DFT results

Formula; Space group; Case; Method; Remark; Result
initially clean InP(110) with 4.1 adsorbed HCl molecules per nm²; -; 1.47 nm² cell; RPBE//r2SCAN+rVV10; r2SCAN+rVV10 missed its lab check on level shifts; shift of the vacuum level from the unmodified surface, relative to the potential deep in the slab 1.21 eV
(0001) face of beta-Si3N4 carrying 6.0 NH2 sites and 6.0 NH sites per nm²; -; "band of the symmetric N-H stretch of NH2 bonded to Mo (one mode per cell) at the reacting site after the step N-MoCl4* + NH3 → N-MoCl3(NH2)* + HCl (earlier: MoCl5 binds at N-H and loses Cl as HCl; one surface proton had also moved), 1.5 nm² cell"; GGA-PBEsol; "such values missed their lab check in r2SCAN+rVV10; the product may have lower forms"; harmonic frequency 3374 cm^-1
4H-silicon carbide; P6_3mc; Ca diffusing interstitially, path: the lowest for long-range travel within one plane, charge +2; HSE06; not checked against measurements; migration energy 2.84 eV
[Si(C6H5O2)(OH)3] in water; -; "tetrahedral, singlet, ligand bound by 1 phenolic O, protonated at phenolic O; ligand, in any protonation state: catecholate"; B3LYP-D4/C-PCM with no outer waters; -; maximum harmonic vibrational wavenumber 3816 cm^-1
CH3C-precovered Rh(111) (6.0 CH3C per nm²) with adsorbed C2H4; -; 1.01 nm² cell; r2SCAN+rVV10//rev-vdW-DF2; "the same calculation in rev-vdW-DF2 missed its lab check on clean surfaces; the slab's lower magnetic state isn't used"; "chemisorption or physisorption energy (negative if bound) -1.16 eV; adsorption energy difference from the bare surface (positive if weaker) 0.33 eV"
beta-Ga2O3; C2/m; interstitial Pt; r2SCAN with HSE06 band edges; "a lower state may be missing; such peaks were too low in GaN"; photoluminescence peak energy for radiative recombination of a valence-band hole with the defect in charge state 0 1.38 eV
amorphous In-Zn oxide (In:Zn = 1:3); -; "O atom (bonded to 1 In and 3 Zn; 2.63 Å from the defect) at an O vacancy (charge 0; the missing O was bonded to 1 In and 3 Zn; nearest metals Zn at 1.7 Å, Zn at 1.9 Å, In at 2.2 Å, Zn at 2.4 Å and Zn at 3.1 Å)"; r²SCAN; "not checked against measurements; a learned potential made the glass; it may ionize in a larger cell; with the core hole its sign may differ"; "initial-state O 1s core-level shift (CLS) from the mean O binding energy in the defect-free film -0.37 eV; defect-induced initial-state shift in the O 1s binding energy of the same atom 0.16 eV"
amorphous In-Ga-Zn-O (In:Ga:Zn = 2:1:3); -; "O atom (bonded to 1 In, 1 Ga and 2 Zn; 3.46 Å from the defect) at an O vacancy holding one H (charge +1; as H on metal; the missing O was bonded to 1 In, 1 Ga and 2 Zn; nearest metals Ga at 1.8 Å, Zn at 2.0 Å, Zn at 2.4 Å, In at 2.6 Å and Zn at 3.5 Å)"; LAK on r2SCAN geometries; "such values missed their lab check; a learned potential made the glass"; ¹⁷O quadrupolar coupling constant C_Q 1.67 MHz
subsurface interstitial H under the Ni-terminated δ-Ni2Si(100) surface; -; axes b < a < c, 1.9 H atoms/nm², most stable site up to 2.15 Å deep; BEEF-vdW on rescaled rev-vdW-DF2 geometries; "the same calculation in rev-vdW-DF2 missed its lab check on pure metals; the clean slab may be magnetic"; energy change per hydrogen atom absorbed from H2 gas (negative if energy is released) 0.79 eV
clean TiN(100) surface; -; "surface Ti atom (bonded to 5 N, and to O of the adsorbate; 0.1 Å below the adsorbate-free surface's top heavy atom) beside intact adsorbed iPrOH, coverage 0.86 per nm²"; r2SCAN ΔSCF on r2SCAN+rVV10 geometries; "its lab check passed, but had no case like this; its calibration, in a metal, may not carry over"; titanium 2p3/2 electron binding energy below the Fermi level after calibration against a single experimental peak 454.89 eV
a-SiO2 (4.1 Si-CH3/nm²); -; "C atom (in C4F5; bonded to 2 F and C, and to C of the surface) of reacted hexafluorobutadiene (split into C5H3F5 (with CH3 from the slab, with no bond to the surface) and F (on Si)), coverage 0.69 per nm²"; HSE06 ΔSCF on r2SCAN+rVV10 geometries; "its lab check passed, but had no case like this; one small patch, and a learned potential made the glass; other products may be lower"; C 1s XPS binding energy referred to the vacuum level of the surface before adsorption and calibrated to a single measured peak 295.92 eV
the gas-phase dissociative ionization e⁻ + MeCH=NH → CH2CHNH + H⁺ + 2 e⁻; -; parent molecule: ethanimine; B2GP-PLYP-D3(BJ)//ωB97X-D3(BJ); this method's mean absolute error is over its lab check's limit; thermodynamic energy threshold E_thr at 0 K 17.44 eV
NbCl5 adsorbed on hydroxylated monoclinic ZrO2(-111), with 4.5 bridging OH per nm²; -; coverage 0.75 per nm², intact; HSE06-D3//r2SCAN+rVV10; "not checked against measurements; a bond of the surface opens"; E_slab+ads − E_slab − E_ads,free -3.28 eV
reaction Ru(CH2CHCHCH2)(PhEt)* → Ru(PhEt)* + CH2CHCHCH2* on Ru(0001) precovered with 10.1 H per nm²; -; 1.59 nm² cell, PhEt: ethylbenzene; harmonic transition-state theory on optB88-vdW//rev-vdW-DF2; "the same calculation in rev-vdW-DF2 missed its lab check on clean surfaces' barriers; the barrier may be far too high, as the path may not begin at the reactant's lowest pose; the search may have missed a lower arrangement of the layer; the saddle is mainly another motion than the bond's breaking; may be too fast, as any rise to the separated fragments isn't counted"; "log10 of the forward rate coefficient in s⁻¹ at 200 °C -1.9; log10 of the forward rate coefficient in s⁻¹ at 300 °C 1.0; log10 of the forward rate coefficient in s⁻¹ at 400 °C 3.0; log10 of the reactive uptake coefficient at 300 °C, excluding site blocking by the layer 0.0"
AlN (wurtzite), Ga content 12.5% and Lu content 12.5% of cation sites; -; stress-free, one quasi-random Al36Ga6Lu6N48 cell; LDA; the same calculation in r2SCAN+rVV10 missed its lab check; kt2 (electromechanical coupling) 9.3 %
the reaction RuCp2* → Ru(cyclo[CCHCHCHCH])(Cp)* + H* on Al-terminated RuAl(100); -; -; optB88-vdW//rev-vdW-DF2; "the same calculation in rev-vdW-DF2 missed its lab check; the barrier may be too low, as DFT didn't follow the whole path"; "activation barrier relative to the adsorbed reactant 0.99 eV; E_TS − E(gas-phase reactant) 0.34 eV"